Compound, Functional, Result
film of Pm-3m BaMoO₃ (111) on P6₃/mmc Mg (0001), r²SCAN+rVV10, work of separation 1.63 J/m²; shortest distance across 2.23 Å; contact potential 0.182 eV
film of I-42d SiO₂ (110) on R-3m NaYS₂ (10-14), r²SCAN+rVV10, work of separation 1.35 J/m²; shortest distance across 2.07 Å; interface dipole 3.89 eV
film of Fm-3m Na₂Se (111) on Pm-3m BaSnO₃ (110), r²SCAN+rVV10, work of separation 0.498 J/m²; shortest distance across 2.19 Å; interface dipole -0.946 eV
film of R-3m PdCoO₂ (0001) on Fm-3m CoSi₂ (111), r²SCAN+rVV10, work of separation 4.93 J/m²; shortest distance across 2.21 Å; contact potential -0.749 eV
"P63/mmc InGaO3(0001) on Fm-3m CaO(100), fit 2", r²SCAN+rVV10, work of separation 1.07 J/m²; shortest distance across 1.88 Å; interface dipole 0.887 eV
film of P6₃/mmc Pt₂Si₃ (10-10) on I4/mmm Pt₂Si (100), r²SCAN+rVV10, work of separation 2.50 J/m²; shortest distance across 2.31 Å; contact potential -0.348 eV
"film of Cmcm ZrSi₂ (001) on C2/m CuAl (11-2), lattice match 4", r²SCAN+rVV10, work of separation 2.29 J/m²; shortest distance across 2.26 Å; contact potential 0.111 eV
film of F-43m BN (110) on C2/c SrAl₄O₇ (001), r²SCAN+rVV10, work of separation 1.76 J/m²; shortest distance across 1.42 Å; interface dipole 1.49 eV